Computed values

| compound | space group | system | functional | result |
|---|---|---|---|---|
| Ta₄W | I4/m | (231) surface plane | PBEsol | workfunction 4.27 eV |
| SrAc2Bi9 | P4/mmm | - | r2SCAN+rVV10 | calculated Eg 0.00 eV |